Computed values

When Cs2LiSbI6 (Fm-3m) is calculated with r2SCAN, the computed band gap is 1.99 eV.